LiTiAlGa in Pmm2 by r²SCAN -> density of states within about 0.4 eV of the Fermi level 0.359 states/eV per atom